DFT results

According to DFT (PBEsol), rhombohedral ordered Al0.5InGa0.5O3 in R3 (-4.5% biaxial strain in (0001), no Poisson relaxation) has an energy relative to the unstrained cell of 77.10 meV/atom and a mean in-plane stress, positive in tension of -27.54 GPa.
At the PET-OMat-S (machine-learned potential) level, rhombohedral ordered Sn0.5Ge0.5Se in R-3m (+1.5% biaxial strain parallel to (11-20)) shows an energy relative to the unstrained cell of 3.250 meV/atom and a mean in-plane stress, positive in tension of 1.372 GPa.